A large monolayer-high island on the (110) surface of MoSi₂ (C11b structure, unreconstructed, equilibrium island shape at 0 K built from the [11̄0], [11̄1], [33̄1] and [001] step energies) was studied in LDA on rescaled PBEsol geometries (remark: the same calculation in r2SCAN+rVV10 missed its lab check; not converged with the slab's thickness or the k-mesh), where its ratio of the island's greatest width to its least equals 3.97, its share of the island's perimeter (taken by the step along [1-10]) equals 75 %, its share of the island's perimeter (taken by the step along [1-11]) equals 25 %, its share of the island's perimeter (taken by the step along [3-31]) equals 0.0 % and its share of the island's perimeter (taken by the step along [001]) equals 0.0 %.